First-principles data

## AgFePt₂ (P4/mmm)
N12 results
magnetic moment: 0.85 μB per atom

## Ba₂O₆PrRu (P4/mmm), +3% strain applied along the [100] axis
HSE results
remark: doubtful
magnetic moment: 0.30 μB per atom

## AgO₈P₂Rh (C2/m)
r²SCAN results
remark: doubtful
magnetic moment: 0.07 μB per atom

## Co₂FeMnNi₄ (Pmm2), -4.5% biaxial strain in (001), no Poisson relaxation
GGA-PBEsol results
magnetic moment: 1.19 μB per atom

## IrMnO₄ (P2/m), +2% (100) biaxial strain
DFT-LDA results
magnetic moment: 0.39 μB per atom

## BBaCaO₆Ru (F4̄3m)
r²SCAN results
remark: not the ground state
magnetic moment: 0.30 μB per atom

## AlCr₆Si (P4/mmm)
WC results
remark: doubtful
magnetic moment: 0.61 μB per atom

## Co3Ni (R-3m), +1.5% biaxial strain in the (0001) plane
DFT-LDA results
magnetic moment: 1.33 μB per atom

## O₉Pb₃RuTiZr (Amm2), +2.4% (100) biaxial strain
WC results
magnetic moment: 0.12 μB per atom

## AuNi₉Sn₂ (P4/mmm)
r²SCAN results
magnetic moment: 0.21 μB per atom

## C₂Cr₃HfN₂ (R3̄m)
HSE results
remark: not the ground state
magnetic moment: 0.99 μB per atom

## Mn6AlGa (P-4m2), on the lattice of V6AlGa
GGA-PBEsol results
remark: doubtful
magnetic moment: 0.49 μB per atom

## MoSe₄Te₂V₂ (P3m1)
HSE results
magnetic moment: 0.23 μB per atom

## Cl₁₂ReTe₂ (P1̄), +2.4% strain along the [001] axis, no transverse cell relaxation
rev-vdW-DF2 results
magnetic moment: 0.20 μB per atom

## FeO₄Ru (Imm2)
r²SCAN results
remark: doubtful: the cell isn't fully relaxed
magnetic moment: 0.03 μB per atom

## Au₇Mn₅ (C2/m)
TM results
magnetic moment: 1.75 μB per atom